Q: What does transition-state theory on r²SCAN+rVV10 give for H2 adsorbed on amorphous SiO2 with an OH density of 4.1 per nm², holding the product of O-H* + MoOF4 → O-MoOF3* + HF (1.45 nm² cell) (remark: not checked against measurements; one patch of a glass that a learned potential made; the slab has a lower form)?
A: The molecular desorption activation energy from the local Arrhenius slope at 250 °C is 0.00 eV, the log10 A (s⁻¹), molecular desorption, 250 °C is 12.2, the lg(k_des/s⁻¹), molecular desorption, T = 150 °C is 12.2, the lg(k_des/s⁻¹), molecular desorption, T = 250 °C is 12.2, the lg(k_des/s⁻¹), molecular desorption, T = 350 °C is 12.2 and the lg(k_des/s⁻¹), molecular desorption, T = 450 °C is 12.2.